formula & space group & method & E_above_hull [meV atom⁻¹] & cohesive energy per atom [eV per atom] & calculated density [g cm⁻³] \\
\hline
Cu2AlBSe4 & I-4 & DFT-r2SCAN & 35 & 3.92 & 5.20 \\